Calculated properties

crystal & space group & theory & remark & formation energy [eV/atom] \\
\hline
In2Ga2AlSb5 & Imm2 & DFT (LDA) & doubtful: it includes the strain energy of another functional's geometry & -0.13 \\
Cs2Na2HfTe4 & C222 & MS0 & - & -1.07 \\